Calculated properties

When random vacancies on the Ni sublattice of cubic nickel disilicide in Fm-3m, #225 (concentration 36% on the nickel sublattice, 12.1 per 100 sites overall, frozen ions, orientationally averaged) is calculated with r²SCAN + Kubo-Greenwood on PBEsol geometries (remark: not checked against measurements), the electrical resistivity in the T → 0 limit is 78.9 micro-ohm cm and the residual electrical resistivity normalized by defect concentration is 6.5 μΩ cm per % of sites.

When randomly placed Ta vacancies in TaN in P-6m2 (11.8 per 100 lattice sites, or 24% of the Ta sites, atoms at rest, averaged over directions) is calculated with r²SCAN + Kubo-Greenwood on PBEsol geometries (remark: not checked against measurements; unreliable and perhaps mostly an artifact, as the method gives even the perfect crystal a sizable resistivity; the host has few or slow carriers, so it may be off severalfold; a cell changed shape, which a film might not allow), the electrical resistivity in the T → 0 limit is 572 micro-ohm cm and the residual electrical resistivity normalized by defect concentration is 49 μΩ cm per % of sites.

We ran PBEsol + Kubo-Greenwood on randomly distributed substitutional B on Si sites in tetragonal tungsten disilicide in I4/mmm, #139 (concentration 5% on the silicon sublattice, 3.2 per 100 sites overall, frozen ions, orientationally averaged) (remark: not checked against measurements; the extrapolation to zero broadening is over 20% unsure; the host has few or slow carriers, so it may be off severalfold) and found that its electrical resistivity in the T → 0 limit is 8.7 micro-ohm cm and its residual electrical resistivity normalized by defect concentration is 2.7 μΩ cm per % of sites.

When randomly distributed substitutional Rh on Si sites in cubic rhodium silicide in P213, #198 (concentration 12% on the silicon sublattice, 6.2 per 100 sites overall, frozen ions, orientationally averaged) is calculated with PBEsol + Kubo-Greenwood (remark: not checked against measurements; may be somewhat high, as the method gives the perfect crystal a resistivity too; the host has few or slow carriers, so it may be off severalfold), the electrical resistivity in the T → 0 limit is 184 micro-ohm cm and the residual electrical resistivity normalized by defect concentration is 29 μΩ cm per % of sites.